Formula & Space group & Theory & Calculated E$_g$^dir [eV] \\
\hline
WMo3Se8 & P-6m2 & GW (G0W0 from r²SCAN) & 1.947 \\